Computed values

| compound | symmetry | method | result |
|---|---|---|---|
| AgCsPO₄ | #67 | DFT-r2SCAN | net spin moment 0.00 μB/atom |
| Fe₂Fr₇Cl₁₁ | #12 | r²SCAN+U+rVV10 | mean atomic volume 32.9 Å³/atom |